DFT results

Task: estimate the DFT (r2SCAN) result for a (11-1)-oriented monoclinic Cr5Se8 surface (C2/m, no. 12).
Answer: work function Φ 5.44 eV

Task: estimate the DFT (r2SCAN) result for a (001)-oriented tetragonal CoMn2O4 surface (I41/amd, no. 141).
Answer: work function Φ 4.55 eV

Q: What does DFT (r2SCAN) give for hexagonal MnNiGa (P63/mmc, no. 194)?
A: The enthalpy of formation is -0.37 eV per atom.

Q: What does DFT (r2SCAN) give for tetragonal Zr2Hg (I4/mmm, no. 139)?
A: The crystallographic density Dx is 9.59 g/cm3, the decomposition energy ΔEd (compound minus competing phases) is 35 meV/atom, the cohesive energy per atom is 4.13 eV per atom and the total DOS at the Fermi energy is 0.96 per eV per atom.